Relaxed structures from a DFT study of Ru(acac)2(CO)2 adsorbed on Al/Ru-terminated RuAl(110)

They can include metastable forms and reference structures, such as a clean host or a free molecule. Learned potentials proposed many of the starting structures, and made any amorphous part.

A slab (Al56C12H14O6Ru57), relaxed in rev-vdW-DF2 with the first 56 atoms held:
145
Lattice="14.6617 0 0 -4.8872 12.0953 0 0 0 27.5" pbc="T T F"
Al 3.665 0 6
Al 10.996 0 6
Ru 1.222 0.864 6
Ru 8.553 0.864 6
Al 6.109 1.728 6
Al 13.44 1.728 6
Ru 3.665 2.592 6
Ru 10.996 2.592 6
Al 1.222 3.456 6
Al 8.553 3.456 6
Ru -1.222 4.32 6
Ru 6.109 4.32 6
Al 3.665 5.184 6
Al 10.996 5.184 6
Ru 1.222 6.048 6
Ru 8.553 6.048 6
Al -1.222 6.912 6
Al 6.109 6.912 6
Ru 3.665 7.776 6
Ru 10.996 7.776 6
Al 1.222 8.639 6
Al 8.553 8.639 6
Ru -1.222 9.503 6
Ru 6.109 9.503 6
Al -3.665 10.367 6
Al 3.665 10.367 6
Ru 1.222 11.231 6
Ru 8.553 11.231 6
Al 0 0 8.116
Al 7.331 0 8.116
Ru 4.887 0.864 8.116
Ru 12.218 0.864 8.116
Al 2.444 1.728 8.116
Al 9.774 1.728 8.116
Ru 0 2.592 8.116
Ru 7.331 2.592 8.116
Al 4.887 3.456 8.116
Al 12.218 3.456 8.116
Ru 2.444 4.32 8.116
Ru 9.774 4.32 8.116
Al 0 5.184 8.116
Al 7.331 5.184 8.116
Ru -2.444 6.048 8.116
Ru 4.887 6.048 8.116
Al 2.444 6.912 8.116
Al 9.774 6.912 8.116
Ru 0 7.776 8.116
Ru 7.331 7.776 8.116
Al -2.444 8.639 8.116
Al 4.887 8.639 8.116
Ru 2.444 9.503 8.116
Ru 9.774 9.503 8.116
Al 0 10.367 8.116
Al 7.331 10.367 8.116
Ru -2.444 11.231 8.116
Ru 4.887 11.231 8.116
Al 10.984 0.002 10.202
Ru 1.227 0.863 10.198
Ru 8.531 0.873 10.214
Al 6.116 1.744 10.242
Al 13.455 1.727 10.188
Ru 3.665 2.58 10.194
Ru 10.996 2.601 10.198
Al 1.237 3.457 10.204
Ru -1.194 4.327 10.185
Ru 6.114 4.319 10.228
Al 3.655 5.172 10.202
Al 11.031 5.188 10.217
Ru 1.223 6.058 10.201
Al -1.222 6.917 10.197
Al 6.089 6.904 10.156
Ru 3.657 7.772 10.214
Ru 10.995 7.768 10.248
Al 1.222 8.648 10.198
Al 8.571 8.641 10.219
Ru -1.219 9.502 10.21
Ru 6.113 9.501 10.231
Al -3.667 10.354 10.22
Al 3.658 10.362 10.198
Ru 1.213 11.234 10.201
Al -1.226 12.089 10.221
Al 8.538 3.443 10.261
Ru 8.579 6.031 10.288
Ru 8.542 11.22 10.252
Al 0.008 0.013 12.314
Ru 4.875 0.872 12.297
Ru 12.211 0.945 12.269
Al 2.455 1.721 12.346
Al 9.76 1.671 12.302
Ru 0.037 2.579 12.29
Al 4.87 3.471 12.277
Al 12.326 3.472 12.278
Ru 2.452 4.312 12.31
Al 0.053 5.176 12.322
Al 7.251 5.233 12.287
Ru -2.34 6.045 12.306
Ru 4.815 6.126 12.259
Al 2.388 6.915 12.344
Ru -0.017 7.803 12.291
Ru 7.281 7.823 12.301
Al -2.478 8.672 12.336
Ru 2.411 9.51 12.302
Al -0.025 10.392 12.343
Ru -2.468 11.241 12.307
Ru 4.826 11.242 12.292
Al 2.405 12.084 12.323
Ru 9.938 4.194 12.401
Al 9.83 6.86 12.395
Al 4.845 8.688 12.359
Ru 9.725 9.432 12.395
Al 7.232 10.509 12.405
Ru 7.332 2.581 12.565
C 8.175 8.735 13.755
O 8.209 10.039 14.029
O 7.232 5.194 14.129
H 6.61 2.085 14.184
O 9.736 6.46 14.23
C 7.901 3.97 14.298
C 10.212 5.142 14.383
C 9.342 4.019 14.503
H 12.295 5.764 14.56
C 7.112 2.885 14.933
H 9.769 3.146 15.004
Ru 7.927 7.085 15.024
C 11.531 5.151 15.106
H 11.943 4.142 15.245
H 6.216 3.285 15.428
H 3.378 6.465 15.517
O 5.96 7.43 15.463
H 7.704 2.251 15.605
H 11.4 5.641 16.088
H 3.631 8.097 16.157
C 8.52 8.393 16.166
C 5.312 6.775 16.355
C 3.829 7.034 16.35
O 8.143 5.725 16.598
O 8.892 9.159 16.949
C 5.846 5.854 17.277
H 3.349 6.721 17.285
C 7.174 5.411 17.379
H 5.144 5.442 18
H 8.112 3.609 18.066
C 7.555 4.46 18.485
H 6.684 4.093 19.04
H 8.233 4.974 19.184

A slab (Al56C12H14O6Ru57), relaxed in rev-vdW-DF2 with the first 56 atoms held:
145
Lattice="14.6617 0 0 -4.8872 12.0953 0 0 0 27.5" pbc="T T F"
Al 3.665 0 6
Al 10.996 0 6
Ru 1.222 0.864 6
Ru 8.553 0.864 6
Al 6.109 1.728 6
Al 13.44 1.728 6
Ru 3.665 2.592 6
Ru 10.996 2.592 6
Al 1.222 3.456 6
Al 8.553 3.456 6
Ru -1.222 4.32 6
Ru 6.109 4.32 6
Al 3.665 5.184 6
Al 10.996 5.184 6
Ru 1.222 6.048 6
Ru 8.553 6.048 6
Al -1.222 6.912 6
Al 6.109 6.912 6
Ru 3.665 7.776 6
Ru 10.996 7.776 6
Al 1.222 8.639 6
Al 8.553 8.639 6
Ru -1.222 9.503 6
Ru 6.109 9.503 6
Al -3.665 10.367 6
Al 3.665 10.367 6
Ru 1.222 11.231 6
Ru 8.553 11.231 6
Al 0 0 8.116
Al 7.331 0 8.116
Ru 4.887 0.864 8.116
Ru 12.218 0.864 8.116
Al 2.444 1.728 8.116
Al 9.774 1.728 8.116
Ru 0 2.592 8.116
Ru 7.331 2.592 8.116
Al 4.887 3.456 8.116
Al 12.218 3.456 8.116
Ru 2.444 4.32 8.116
Ru 9.774 4.32 8.116
Al 0 5.184 8.116
Al 7.331 5.184 8.116
Ru -2.444 6.048 8.116
Ru 4.887 6.048 8.116
Al 2.444 6.912 8.116
Al 9.774 6.912 8.116
Ru 0 7.776 8.116
Ru 7.331 7.776 8.116
Al -2.444 8.639 8.116
Al 4.887 8.639 8.116
Ru 2.444 9.503 8.116
Ru 9.774 9.503 8.116
Al 0 10.367 8.116
Al 7.331 10.367 8.116
Ru -2.444 11.231 8.116
Ru 4.887 11.231 8.116
Al 3.667 0.011 10.228
Al 11.004 0.002 10.189
Ru 1.22 0.854 10.201
Ru 8.545 0.879 10.203
Al 13.452 1.733 10.206
Ru 3.677 2.596 10.228
Ru 11.015 2.603 10.184
Al 1.218 3.441 10.193
Ru -1.215 4.331 10.197
Al 3.648 5.182 10.166
Al 10.997 5.189 10.198
Ru 1.213 6.042 10.209
Al -1.222 6.917 10.201
Al 6.117 6.912 10.225
Ru 3.667 7.779 10.227
Ru 11.002 7.777 10.205
Al 1.212 8.634 10.191
Al 8.556 8.631 10.207
Ru -1.233 9.504 10.201
Al -3.673 10.362 10.211
Al 3.654 10.374 10.203
Ru 1.203 11.235 10.196
Ru 8.558 11.236 10.196
Al 6.111 1.73 10.265
Al 8.564 3.454 10.254
Ru 6.119 4.307 10.301
Ru 8.55 6.036 10.252
Ru 6.1 9.492 10.253
Ru 12.245 0.85 12.289
Al 2.455 1.727 12.3
Al 9.862 1.729 12.267
Ru 0.033 2.591 12.306
Al 12.293 3.433 12.301
Ru 9.904 4.299 12.333
Ru 2.382 4.362 12.255
Al -0.045 5.195 12.346
Ru 4.841 6.079 12.336
Ru 12.205 6.065 12.287
Al 2.405 6.938 12.334
Al 9.75 6.948 12.312
Ru -0.024 7.788 12.298
Al -2.465 8.651 12.344
Ru 2.365 9.509 12.284
Ru 9.755 9.514 12.303
Al -0.057 10.364 12.321
Al 7.347 10.388 12.309
Ru -2.477 11.228 12.296
Ru 4.886 11.305 12.277
Al 2.446 12.037 12.292
Al 0.002 0.004 12.352
Ru 4.895 0.823 12.377
Al 4.826 3.499 12.38
Al 7.39 5.153 12.364
Ru 7.283 7.734 12.384
Al 4.764 8.774 12.389
Ru 7.465 2.459 12.544
C 5.774 7.061 13.723
O 5.745 8.361 14.006
H 4.387 0.776 14.242
O 5.093 3.56 14.231
O 7.542 4.942 14.224
H 10.241 4.351 14.338
C 5.919 2.447 14.413
C 8.114 3.672 14.383
C 7.302 2.553 14.718
C 5.17 1.257 14.935
C 9.493 3.776 14.972
Ru 5.673 5.481 15.051
H 7.773 1.709 15.228
H 9.933 2.797 15.201
H 5.839 0.465 15.291
C 4.006 5.992 15.632
H 4.517 1.6 15.757
H 9.433 4.391 15.889
O 2.955 6.32 15.999
O 6.628 6.961 16.096
O 6.012 4.17 16.644
H 8.816 8.239 16.873
C 7.273 6.799 17.19
C 8.028 8.033 17.614
H 7.35 8.897 17.608
C 6.706 4.418 17.689
C 7.338 5.636 17.976
H 7.314 2.414 18.129
C 6.834 3.26 18.645
H 8.483 7.921 18.605
H 5.831 2.925 18.948
H 7.917 5.694 18.896
H 7.417 3.516 19.536

A slab (Al56C12H14O6Ru57), relaxed in rev-vdW-DF2 with the first 56 atoms held:
145
Lattice="14.6617 0 0 -4.8872 12.0953 0 0 0 27.5" pbc="T T F"
Al 3.665 0 6
Al 10.996 0 6
Ru 1.222 0.864 6
Ru 8.553 0.864 6
Al 6.109 1.728 6
Al 13.44 1.728 6
Ru 3.665 2.592 6
Ru 10.996 2.592 6
Al 1.222 3.456 6
Al 8.553 3.456 6
Ru -1.222 4.32 6
Ru 6.109 4.32 6
Al 3.665 5.184 6
Al 10.996 5.184 6
Ru 1.222 6.048 6
Ru 8.553 6.048 6
Al -1.222 6.912 6
Al 6.109 6.912 6
Ru 3.665 7.776 6
Ru 10.996 7.776 6
Al 1.222 8.639 6
Al 8.553 8.639 6
Ru -1.222 9.503 6
Ru 6.109 9.503 6
Al -3.665 10.367 6
Al 3.665 10.367 6
Ru 1.222 11.231 6
Ru 8.553 11.231 6
Al 0 0 8.116
Al 7.331 0 8.116
Ru 4.887 0.864 8.116
Ru 12.218 0.864 8.116
Al 2.444 1.728 8.116
Al 9.774 1.728 8.116
Ru 0 2.592 8.116
Ru 7.331 2.592 8.116
Al 4.887 3.456 8.116
Al 12.218 3.456 8.116
Ru 2.444 4.32 8.116
Ru 9.774 4.32 8.116
Al 0 5.184 8.116
Al 7.331 5.184 8.116
Ru -2.444 6.048 8.116
Ru 4.887 6.048 8.116
Al 2.444 6.912 8.116
Al 9.774 6.912 8.116
Ru 0 7.776 8.116
Ru 7.331 7.776 8.116
Al -2.444 8.639 8.116
Al 4.887 8.639 8.116
Ru 2.444 9.503 8.116
Ru 9.774 9.503 8.116
Al 0 10.367 8.116
Al 7.331 10.367 8.116
Ru -2.444 11.231 8.116
Ru 4.887 11.231 8.116
Al 3.675 0.02 10.191
Ru 8.559 0.862 10.247
Al 6.101 1.714 10.186
Al 13.483 1.775 10.212
Ru 3.664 2.609 10.193
Ru 11 2.568 10.222
Al 1.19 3.448 10.216
Al 8.556 3.454 10.203
Ru 6.098 4.307 10.196
Ru -1.235 4.353 10.208
Al 3.67 5.19 10.2
Al 10.977 5.174 10.187
Ru 1.231 6.043 10.205
Ru 8.532 6.049 10.188
Al -1.206 6.942 10.201
Al 6.094 6.902 10.206
Ru 3.656 7.771 10.204
Ru 11.004 7.783 10.207
Al 1.217 8.639 10.216
Ru -1.221 9.526 10.205
Ru 6.128 9.488 10.239
Al -3.679 10.347 10.239
Al 3.683 10.357 10.209
Ru 1.224 11.225 10.191
Al 6.095 12.075 10.231
Ru 1.213 0.848 10.251
Al 8.575 8.645 10.256
Ru 8.548 11.234 10.3
Ru 4.885 0.88 12.292
Ru 12.162 0.91 12.332
Al 2.427 1.761 12.261
Ru 7.24 2.593 12.277
Al 4.833 3.475 12.345
Al 12.19 3.495 12.298
Ru 2.446 4.345 12.27
Ru 9.762 4.346 12.29
Al 7.307 5.13 12.31
Al -0.002 5.208 12.311
Ru 4.865 6.044 12.299
Ru -2.445 6.069 12.267
Al 9.803 6.861 12.262
Ru 7.341 7.664 12.311
Ru 0.012 7.768 12.319
Al -2.392 8.634 12.339
Al 4.899 8.639 12.309
Ru 2.477 9.495 12.301
Al 0.077 10.354 12.342
Ru -2.337 11.21 12.276
Al 2.413 12.065 12.304
Al 9.68 1.839 12.396
Al 2.439 6.92 12.353
Al 7.335 10.297 12.355
Ru 4.926 11.228 12.383
Al -4.802 11.963 12.354
Ru -0.021 2.676 12.483
Ru 9.85 9.355 12.598
C 11 0.345 13.801
O 9.744 0.737 14.008
O 14.33 0.422 14.08
H 7.076 7.422 14.231
O 7.617 10.149 14.203
C 0.412 1.596 14.334
C 8.573 9.125 14.358
H 2.282 0.491 14.627
C -0.306 2.793 14.696
C 7.91 7.873 14.873
C 9.876 9.471 14.881
H 0.344 3.629 14.982
C 1.696 1.313 15.087
H 2.336 2.207 15.127
H 8.629 7.078 15.104
H 10.519 8.599 15.05
Ru 7.598 12.011 15.095
H -1.699 5.007 15.216
C 13.094 2.851 15.396
O 12.392 1.86 15.754
H 7.347 8.137 15.789
H 11.527 4.208 15.947
C 12.622 4.197 15.88
C 10.098 10.453 15.921
H -2.416 10.232 15.98
H 1.442 1.015 16.118
C 6.234 11.529 16.223
O 9.271 11.312 16.339
C -3.263 10.321 16.678
H -1.631 4.381 16.887
O 5.379 11.22 16.942
H -3.284 9.4 17.283
H -3.115 11.173 17.348

A slab (Al56C12H14O6Ru57), relaxed in rev-vdW-DF2 with the first 56 atoms held:
145
Lattice="14.6617 0 0 -4.8872 12.0953 0 0 0 27.5" pbc="T T F"
Al 3.665 0 6
Al 10.996 0 6
Ru 1.222 0.864 6
Ru 8.553 0.864 6
Al 6.109 1.728 6
Al 13.44 1.728 6
Ru 3.665 2.592 6
Ru 10.996 2.592 6
Al 1.222 3.456 6
Al 8.553 3.456 6
Ru -1.222 4.32 6
Ru 6.109 4.32 6
Al 3.665 5.184 6
Al 10.996 5.184 6
Ru 1.222 6.048 6
Ru 8.553 6.048 6
Al -1.222 6.912 6
Al 6.109 6.912 6
Ru 3.665 7.776 6
Ru 10.996 7.776 6
Al 1.222 8.639 6
Al 8.553 8.639 6
Ru -1.222 9.503 6
Ru 6.109 9.503 6
Al -3.665 10.367 6
Al 3.665 10.367 6
Ru 1.222 11.231 6
Ru 8.553 11.231 6
Al 0 0 8.116
Al 7.331 0 8.116
Ru 4.887 0.864 8.116
Ru 12.218 0.864 8.116
Al 2.444 1.728 8.116
Al 9.774 1.728 8.116
Ru 0 2.592 8.116
Ru 7.331 2.592 8.116
Al 4.887 3.456 8.116
Al 12.218 3.456 8.116
Ru 2.444 4.32 8.116
Ru 9.774 4.32 8.116
Al 0 5.184 8.116
Al 7.331 5.184 8.116
Ru -2.444 6.048 8.116
Ru 4.887 6.048 8.116
Al 2.444 6.912 8.116
Al 9.774 6.912 8.116
Ru 0 7.776 8.116
Ru 7.331 7.776 8.116
Al -2.444 8.639 8.116
Al 4.887 8.639 8.116
Ru 2.444 9.503 8.116
Ru 9.774 9.503 8.116
Al 0 10.367 8.116
Al 7.331 10.367 8.116
Ru -2.444 11.231 8.116
Ru 4.887 11.231 8.116
Al 3.684 0.002 10.218
Al 10.996 0.008 10.198
Ru 1.226 0.861 10.231
Ru 8.555 0.863 10.21
Al 6.108 1.715 10.219
Al 13.432 1.723 10.198
Ru 10.987 2.595 10.201
Al 1.209 3.458 10.202
Al 8.548 3.45 10.221
Ru -1.244 4.329 10.214
Ru 6.114 4.319 10.197
Al 3.68 5.184 10.188
Al 11.002 5.2 10.242
Ru 8.552 6.036 10.193
Ru 1.222 6.056 10.199
Al 6.124 6.913 10.204
Ru 3.693 7.783 10.185
Ru 11.001 7.775 10.227
Al 1.256 8.644 10.217
Al 8.541 8.628 10.202
Ru 6.11 9.513 10.201
Al -3.686 10.36 10.156
Al 3.665 10.373 10.197
Ru 1.22 11.223 10.248
Ru 8.543 11.228 10.214
Ru 3.655 2.581 10.252
Al -1.237 6.9 10.261
Ru -1.195 9.488 10.287
Al 7.296 0.033 12.336
Ru 12.185 0.871 12.302
Al 9.749 1.753 12.343
Ru -0.062 2.604 12.291
Ru 7.306 2.602 12.307
Al 12.179 3.444 12.323
Al 4.895 3.469 12.314
Ru 9.761 4.328 12.297
Ru 2.436 4.402 12.269
Al -0.015 5.128 12.303
Al 7.341 5.178 12.346
Ru 4.923 6.036 12.29
Al 2.55 6.93 12.279
Al 9.756 6.928 12.276
Ru 7.338 7.768 12.31
Al 4.939 8.632 12.322
Al -2.523 8.69 12.286
Ru 2.546 9.501 12.306
Ru 9.703 9.582 12.258
Al 7.275 10.371 12.343
Ru -2.493 11.28 12.299
Ru 4.87 11.259 12.292
Al 14.619 0.049 12.359
Ru 4.838 0.793 12.395
Al 2.344 1.871 12.404
Ru 0.162 7.651 12.403
Al 0.055 10.316 12.398
Ru 12.217 6.037 12.566
C 3.289 0.099 13.753
O 3.321 1.402 14.027
O -2.551 8.652 14.127
H 11.491 5.541 14.184
O -0.044 9.915 14.233
C -1.882 7.428 14.298
C 0.43 8.598 14.386
C -0.441 7.476 14.504
H 2.514 9.216 14.566
C 11.989 6.344 14.933
H -0.017 6.601 15.006
Ru -1.855 10.546 15.021
C 1.748 8.604 15.111
H 2.159 7.595 15.25
H 11.091 6.743 15.424
O -3.822 10.909 15.449
H 8.24 9.969 15.518
H -2.081 5.712 15.608
H 1.617 9.093 16.093
H 8.519 11.609 16.128
C -1.258 11.851 16.163
C 10.182 10.267 16.344
C 8.703 10.547 16.339
O -1.659 9.186 16.599
O 4.004 0.52 16.947
C 10.704 9.345 17.271
H 8.222 10.258 17.281
C -2.635 8.887 17.377
H 9.996 8.944 17.995
H -1.692 7.094 18.084
C -2.269 7.937 18.49
H 11.512 7.559 19.024
H -1.616 8.458 19.207

A slab (Al56C12H14O6Ru57), relaxed in rev-vdW-DF2 with the first 56 atoms held:
145
Lattice="14.6617 0 0 -4.8872 12.0953 0 0 0 27.5" pbc="T T F"
Al 3.665 0 6
Al 10.996 0 6
Ru 1.222 0.864 6
Ru 8.553 0.864 6
Al 6.109 1.728 6
Al 13.44 1.728 6
Ru 3.665 2.592 6
Ru 10.996 2.592 6
Al 1.222 3.456 6
Al 8.553 3.456 6
Ru -1.222 4.32 6
Ru 6.109 4.32 6
Al 3.665 5.184 6
Al 10.996 5.184 6
Ru 1.222 6.048 6
Ru 8.553 6.048 6
Al -1.222 6.912 6
Al 6.109 6.912 6
Ru 3.665 7.776 6
Ru 10.996 7.776 6
Al 1.222 8.639 6
Al 8.553 8.639 6
Ru -1.222 9.503 6
Ru 6.109 9.503 6
Al -3.665 10.367 6
Al 3.665 10.367 6
Ru 1.222 11.231 6
Ru 8.553 11.231 6
Al 0 0 8.116
Al 7.331 0 8.116
Ru 4.887 0.864 8.116
Ru 12.218 0.864 8.116
Al 2.444 1.728 8.116
Al 9.774 1.728 8.116
Ru 0 2.592 8.116
Ru 7.331 2.592 8.116
Al 4.887 3.456 8.116
Al 12.218 3.456 8.116
Ru 2.444 4.32 8.116
Ru 9.774 4.32 8.116
Al 0 5.184 8.116
Al 7.331 5.184 8.116
Ru -2.444 6.048 8.116
Ru 4.887 6.048 8.116
Al 2.444 6.912 8.116
Al 9.774 6.912 8.116
Ru 0 7.776 8.116
Ru 7.331 7.776 8.116
Al -2.444 8.639 8.116
Al 4.887 8.639 8.116
Ru 2.444 9.503 8.116
Ru 9.774 9.503 8.116
Al 0 10.367 8.116
Al 7.331 10.367 8.116
Ru -2.444 11.231 8.116
Ru 4.887 11.231 8.116
Al 3.664 0.01 10.223
Al 11.007 0.003 10.185
Ru 1.224 0.857 10.211
Ru 8.549 0.871 10.197
Al 6.095 1.709 10.212
Al 13.451 1.738 10.212
Ru 3.67 2.599 10.237
Ru 11.006 2.61 10.207
Al 1.217 3.444 10.193
Ru -1.216 4.332 10.197
Al 3.659 5.183 10.175
Al 10.988 5.184 10.222
Ru 1.22 6.039 10.205
Al -1.218 6.916 10.212
Al 6.109 6.906 10.224
Ru 3.663 7.779 10.224
Ru 11.006 7.777 10.197
Al 1.207 8.622 10.188
Al 8.563 8.643 10.207
Ru -1.232 9.508 10.203
Al -3.672 10.362 10.206
Al 3.657 10.368 10.197
Ru 1.206 11.215 10.189
Ru 8.562 11.242 10.195
Al 8.583 3.47 10.251
Ru 6.118 4.292 10.297
Ru 8.554 6.046 10.263
Ru 6.103 9.492 10.253
Ru 12.231 0.848 12.292
Ru 4.9 0.85 12.318
Al 2.472 1.714 12.348
Al 9.849 1.746 12.285
Ru 0.047 2.601 12.31
Al 12.306 3.42 12.302
Ru 2.417 4.327 12.261
Al -0.024 5.202 12.338
Al 7.379 5.177 12.305
Ru 12.209 6.053 12.288
Al 2.414 6.91 12.332
Al 9.765 6.97 12.285
Ru -0.01 7.799 12.306
Al -2.457 8.638 12.339
Ru 2.343 9.497 12.277
Ru 9.764 9.527 12.308
Al -0.072 10.386 12.336
Al 7.35 10.398 12.302
Ru -2.489 11.223 12.299
Ru 4.873 11.322 12.264
Al 2.427 12.018 12.284
Al -0.009 0.021 12.355
Ru 7.4 2.44 12.382
Ru 4.858 6.084 12.358
Ru 7.272 7.773 12.369
Al 4.741 8.787 12.361
Al 4.872 3.493 12.466
Ru 9.905 4.279 12.567
C 5.745 7.13 13.725
O 5.731 8.434 13.975
O 7.727 5.277 14.149
H 10.725 4.687 14.187
O 5.455 3.643 14.251
C 8.537 4.144 14.305
H 4.988 0.969 14.447
C 6.431 2.632 14.37
C 7.836 2.878 14.481
C 5.843 1.415 15.036
H 8.413 2.086 14.969
C 9.845 4.399 14.956
Ru 5.839 5.579 15.066
H 6.588 0.626 15.202
H 10.242 3.544 15.515
H 9.816 5.315 15.564
C 4.14 5.894 15.696
H 5.388 1.714 15.997
O 3.068 6.099 16.089
O 6.648 7.162 16.094
O 6.451 4.323 16.622
H 8.738 8.716 16.614
C 7.463 7.068 17.076
C 8.097 8.384 17.447
C 7.265 4.628 17.56
H 7.315 9.146 17.57
H 8.144 2.697 17.845
C 7.8 5.904 17.788
H 8.698 8.314 18.361
C 7.655 3.477 18.451
H 8.5 6.014 18.615
H 6.749 3.025 18.882
H 8.329 3.784 19.258
